Simulation summary

AlB2-type TaB2 [P6/mmm] by DFT-r2SCAN => average DOS within approximately ±0.2 eV of the Fermi level 0.322 states/eV per atom, mean Fermi velocity ⟨v_F⟩ 9.113 10⁵ m/s
HfRuMoN3 [I4mm] by DFT-PBEsol => average DOS within approximately ±0.2 eV of the Fermi level 0.749 states/eV per atom
delta-WN, under uniaxial strain of -0.8% in the [1-100] direction by DFT-PBE => average DOS within approximately ±0.2 eV of the Fermi level 0.522 states/eV per atom, mean Fermi velocity ⟨v_F⟩ 6.961 10⁵ m/s, strain energy per atom 1.035 meV atom⁻¹, tension-positive uniaxial stress -4.081 GPa
monoclinic CoNiCu [C2] by AM05 => average DOS within approximately ±0.2 eV of the Fermi level 1.205 states/eV per atom, spin polarisation of the electronic states near the Fermi level -72.71 %, largest local magnetic moment (spin contribution) 1.575 Bohr magnetons
tetragonal Cu2Co2N [P4/mmm] by DFT-PBE (remark: doubtful) => average DOS within approximately ±0.2 eV of the Fermi level 1.174 states/eV per atom
cubic LiIrIn2 [Fm-3m] by rSCAN => average DOS within approximately ±0.2 eV of the Fermi level 0.348 states/eV per atom, mean Fermi velocity ⟨v_F⟩ 9.399 10⁵ m/s
ScVSn2 [Pmn21], no spin by DFT-PBE => average DOS within approximately ±0.2 eV of the Fermi level 0.968 states/eV per atom
tetragonal MgN2 [I4/mmm] by DFT-PBEsol => average DOS within approximately ±0.2 eV of the Fermi level 0.506 states/eV per atom, mean Fermi velocity ⟨v_F⟩ 4.292 10⁵ m/s
PbHgTe2 [R-3m] by DFT-PBEsol => average DOS within approximately ±0.2 eV of the Fermi level 0.351 states/eV per atom, mean Fermi velocity ⟨v_F⟩ 7.054 10⁵ m/s
NbSeTe, two-dimensional (2D) nanosheet, biaxial in-plane strain ε = +2% by DFT-PBE => average DOS within approximately ±0.2 eV of the Fermi level 0.964 states/eV per atom
TiNbAlC [P-6m2], +3% uniaxial strain along [0001] by DFT-PBEsol => average DOS within approximately ±0.2 eV of the Fermi level 0.343 states/eV per atom, strain energy per atom 9.288 meV atom⁻¹, tension-positive uniaxial stress 7.088 GPa
MoReS3Se, two-dimensional (2D) nanosheet, biaxial in-plane strain ε = +1% by DFT-PBEsol => average DOS within approximately ±0.2 eV of the Fermi level 0.597 states/eV per atom, strain energy per atom 2.193 meV atom⁻¹, mean in-plane 2D stress (positive = tensile) 1.137 N/m